Simulation summary

r2SCAN+rVV10 run on free-standing wurtzite (P6_3mc) GaN(0001) slab with 4 cation layers, 2×2 in-plane supercell, A = 35 Å², 3 OH⁻ added to the positive termination and an equal number of H⁺ to the negative one (remark: the same calculation in HSE06 missed its lab check; sensitive to the arrangement of H; the k-mesh can miss a band edge) finished: bulk-referenced ionization potential of the positively polarized surface = 5.02 eV, ionization energy from the bulk VBM at the negative polar surface = 4.33 eV
r2SCAN run on amorphous gallium-zinc oxide (1:2 Ga:Zn), 12 O atoms (those within 4 Å of the defect) at interstitial H (charge -1; as H on metal; nearest metals Zn at 1.7 Å, Zn at 1.7 Å, Zn at 2.8 Å, Ga at 2.8 Å and Zn at 3.1 Å) (remark: not checked against measurements; a learned potential made the glass; usually not the lowest form at this charge; without the cell's charged background, about 0.2 eV higher per unit of positive charge) finished: mean initial-state ΔEB(O 1s) relative to the same atoms with no defect = -0.12 eV